DFT results

DFT-r2SCAN run on Y8SiBi3Te4 [R-3m], neutral Y vacancy (next to 2 Bi, 1 Si and 3 Te), 32-atom cell, from the pure elements finished: formation energy E_f = 2.31 eV
PET-OMat-S+D3(BJ) (machine-learned potential) run on Zn2TiO4 [Imma], neutral Ti vacancy, 28-atom cell, from the pure elements finished: formation energy E_f = 13.22 eV
rVV10 run on hexagonal VMo2NbSe8 [P-6m2], neutral Se vacancy (site 1 of 4), 36 atoms per supercell, pure elements as reference finished: formation energy E_f = 2.85 eV
PET-OMat-S (machine-learned potential) run on monoclinic CoI3 [C2/m], neutral Co vacancy, 32-atom supercell, I-rich conditions (remark: doubtful: it includes the strain energy of another functional's geometry) finished: formation energy E_f = 0.64 eV